Computed values

At the LAK on r2SCAN geometries level, an O atom (bonded to 3 Ga at 1.85 to 1.98 Å) in amorphous ternary oxide containing indium and gallium in a mole ratio of 1 to 5 (defect-free, quenched sample 8) (remark: such values missed their lab check; a learned potential made the glass) shows an electric quadrupole coupling constant C_Q of the O-17 nucleus of 4.96 MHz.